{"formula": "bare α-Al2O3 (0001) slab", "case": "recoil ejection of Al from the surface, kick 50° from the outward normal at a random open azimuth to the outermost Al, which has 3 Al-O bonds to the surface, 1.37 nm² cell at 0 K, single trajectory after a 24.06 eV recoil", "xc": "r2SCAN molecular dynamics", "out-of-plane kinetic energy of the aluminum atom at 57.26 fs [eV]": 2.10, "out-of-plane kinetic energy of the aluminum atom at 70.93 fs [eV]": 1.71}